First-principles data

Zn₃Pb₃S₂Se₄ [P3̄m1, no. 164] by HSE12s (remark: doubtful: so small a gap may close between the k-points) -> calculated band gap 0.05 eV
ZrTe₂ [Pa3̄, no. 205] by HSE06+D3(BJ) -> calculated band gap 0.00 eV
PtZr₂SiGe [I4/m, no. 87] by r²SCAN+SOC -> calculated band gap 0.00 eV
AlGa₂Ni₄La [R3̄m, no. 166] by r²SCAN -> calculated band gap 0.00 eV